Simulation summary

Crystal  Symmetry  Case  Theory  Remark  Result
In2Ga6Se7S  P3m1, trigonal  -  rVV10  doubtful: the gap is so narrow that the bands may be inverted  direction-averaged hole mass mh (harmonic mean) 0.091 m₀
HfZr2TiN4  Pmm2, orthorhombic  -  SevenNet-l3i5 (machine-learned potential)  -  ΔHf -1.66 eV atom⁻¹
Mg3Hf2TiIr3Al3  Imm2, orthorhombic  (001) plane strained biaxially by +0.75%  DFT-HSE06  -  theoretical direct band gap 1.774 eV
MgTl2SiSe4  I-42m, tetragonal  -  PET-OMat-S (machine-learned potential)  without LO-TO splitting  highest-frequency Γ mode without LO–TO splitting 398 cm-1